Computed values

Formula; Space group; System; Theory; Result
orthorhombic ReW2O9; #65; neutral vacant O site (site 2 of 4), 24-atom supercell; optB88-vdW; density of states within about 0.4 eV of the Fermi level 0.326 states/eV per atom
monoclinic PtSnS4; #10; freestanding sheet, 3L; HSE06@PBE; theoretical band gap 1.84 eV